Computed values

Task: estimate the r²SCAN+rVV10 result for C20H20N6NiO10 (P-1).
Answer: electrons per atom (filled shells, N 2p) 3.0, band centre from the valence band top (filled shells, N 2p) -6.32 eV, electrons per atom (filled shells, H 1s) 0.6 and band centre from the valence band top (filled shells, H 1s) -7.16 eV

Q: What does r²SCAN give for YBi2O4Br (P4/mmm)?
A: The electron mass (in the ab plane) is 0.22 m_e and the electron mass (along c) is 0.48 m_e.

Task: estimate the r²SCAN result for LaMgZn4 (P6/mmm).
Answer: permittivity at 633 nm (ε1) -0.51 and permittivity at 633 nm (ε2) 19

Task: estimate the r²SCAN+U result for orthorhombic NaCuCo₂F₈ (sodium copper cobalt fluoride) (No. 65).
Answer: mean Bader basin volume (Na) 7.4 Å³, mean Bader basin volume (Cu) 7.7 Å³, mean Bader basin volume (Co) 8.9 Å³ and mean Bader basin volume (F) 13.4 Å³

Q: What does r²SCAN give for La8Cu2In (C2/m)?
A: The mean Bader charge (La) is 0.63 e, the mean Bader charge (Cu) is -1.65 e and the mean Bader charge (In) is -1.74 e.

Q: What does r²SCAN give for hexagonal Ba-Pd-Ga compound BaPd₂Ga (No. 194)?
A: The states at the Fermi level is 0.47 per eV per atom.

Task: estimate the r²SCAN result for hexagonal C₆ClLa₂N₆O₆Rb (No. 176).
Answer: shear modulus 26.4 GPa, Young's modulus 68.9 GPa, Poisson ratio 0.31, density 3.69 g/cm³, hydrostatic bulk modulus 50.4 GPa and universal anisotropy index 4.1

Q: What does r²SCAN give for cubic W-Mo compound W₇Mo (No. 229)?
A: The states at the Fermi level is 0.38 per eV per atom.